orthorhombic Zn₃AuSr₂ (Fmmm) | DFT-r2SCAN | elastic modulus c11: 47.5 GPa | elastic modulus c12: 29.9 GPa | elastic modulus c13: 31.1 GPa | elastic modulus c22: 78.0 GPa | elastic modulus c23: 47.8 GPa | elastic modulus c33: 77.8 GPa